Computed values

r2SCAN+rVV10 predicts that RuO4 adsorbed on a full inhibitor layer of HCOOH (bound by HCOOH → CHO2* + ½ H2; 6.7 per nm²) on clean (111) surface of copper (cell footprint 1.48 nm²) (remark: the inhibitors move aside, over an unknown barrier) has a minimum O(molecule)–Cu(surface) distance of 2.00 Å, a precursor Ru height relative to the top of the undisturbed layer (highest heavy atom) of 0.7 Å and an adsorbate net charge from Bader analysis of -0.81 e.